Simulation summary

Q: What does MS0 give for VNi5 (Cmmm) (remark: doubtful: it includes the strain energy of another functional's geometry)?
A: The formation energy is -0.1 eV/atom.

Task: estimate the DFT (PBEsol) result for InGa3P2As2 (Cm, monoclinic).
Answer: formation energy -0.3 eV/atom

Q: What does DFT (PBEsol) give for ZrCuIn (P63mc, hexagonal)?
A: The formation energy is -0.3 eV/atom.

Q: What does DFT (LDA) give for Cu2HgPbSe4 (I-42m, tetragonal)?
A: The formation energy is -0.2 eV/atom.

Q: What does rVV10 give for Hf2ZrS2Te2Se2 (C2/m, monoclinic)?
A: The formation energy is -1.3 eV/atom.

Task: estimate the SCAN+rVV10 result for Cd2Zn2S3Se (R3m, rhombohedral).
Answer: formation energy -0.8 eV/atom

Q: What does DFT (PBEsol) give for ScIrCoGa (F-43m, cubic)?
A: The formation energy is -0.6 eV/atom.

Q: What does PET-OMAD-S (machine-learned potential) give for CdCu (P4/mmm, tetragonal)?
A: The formation energy is 0.0 eV/atom.